DFT results

[r²SCAN] Zr2Cu in I4/mmm, (110) surface: work function φ = 3.84 eV
[r²SCAN] VO2(M1) in P21/c, (11-1) surface: work function φ = 5.76 eV; vs measured: VO2 (P21/c): work function = 4.81 eV
[r²SCAN] CuSn4S8 in F-43m, (110) surface: work function φ = 6.06 eV
[PBEsol] (110)-oriented Ru2ScTa surface in Fm-3m: work function φ = 4.32 eV
[r²SCAN] (114)-oriented Cu4Sr3Zn4 surface in Immm: work function φ = 3.06 eV
[r²SCAN] (110)-oriented Mg3Y4Zn surface in P4/mmm: work function φ = 3.61 eV
[r²SCAN] (11-20)-oriented Co3Fe2Ge surface in P-3m1: work function φ = 4.80 eV
[r²SCAN] V2B in I4/mcm, (312) surface: work function φ = 4.07 eV
[r²SCAN+rVV10] (310)-oriented La5SSb4 surface in I4/m: work function φ = 3.39 eV
[r²SCAN] (011)-oriented Ce2Co3Ga5 surface in Ibam: work function φ = 3.67 eV
[r²SCAN] La4Zn2O in I4/mmm, (103) surface: work function φ = 2.46 eV
[r²SCAN] (110)-oriented trititanium pentaoxide surface in C2/m: work function φ = 3.88 eV
[r²SCAN] (010)-oriented Er4Ge4K surface in Pnma: work function φ = 2.06 eV
[r²SCAN] (110)-oriented In2Pr3Sn3 surface in Cmcm: work function φ = 3.68 eV
[r²SCAN] (211)-oriented B2 CdSc surface: work function φ = 3.58 eV
[r²SCAN] (10-11)-oriented Mn3Pt surface in P63/mmc: work function φ = 3.95 eV
[PBEsol] (110)-oriented Ag2Li2Sr surface in P4/mmm: work function φ = 3.05 eV
[r²SCAN] V6CoNi in Pm-3, (321) surface, no spin: work function φ = 4.04 eV
[r²SCAN] (210)-oriented MnMoNb4 surface in P4/mmm, nonmagnetic calculation: work function φ = 3.93 eV
[r²SCAN] (01-12)-oriented Al4Co3 surface in R-3m: work function φ = 4.53 eV
[r²SCAN] Co7Ni2 in P-31m, (2-1-11) surface: work function φ = 5.00 eV
[r²SCAN] Ti3Ta2B6 in Cmmm, (131) surface: work function φ = 4.26 eV
[r²SCAN] Rb2IrN2 in P-3m1, (21-30) surface: work function φ = 1.95 eV
[PBEsol] WMoB in Fmmm, (101) surface: work function φ = 4.17 eV
[r²SCAN+rVV10] (001)-oriented AuPb3 surface in I-42m: work function φ = 3.83 eV
[r²SCAN] CaLu2Co9 in R-3m, (10-11) surface: work function φ = 2.98 eV
[r²SCAN] SrAgIn4 in Cmcm, (112) surface: work function φ = 3.81 eV
[r²SCAN] (321)-oriented CsCl-type AgLa surface: work function φ = 2.79 eV
[r²SCAN] (100)-oriented bcc calcium metal surface: work function φ = 2.79 eV; vs measured: Ca (Fm-3m): work function = 2.76 eV (mean of several measurements)
[r²SCAN] (211)-oriented Ga3Ru4Sc surface in Im-3m: work function φ = 4.25 eV
[r²SCAN] (211)-oriented Os3Si7 surface in Im-3m: work function φ = 4.87 eV
[r²SCAN] La2InO in Cmcm, (150) surface: work function φ = 2.88 eV